Task: estimate the r2SCAN-L result for AlSe (aluminum monoselenide) (C2/m) (remark: doubtful: it includes the strain energy of another functional's geometry).
Answer: formation enthalpy -0.76 eV per atom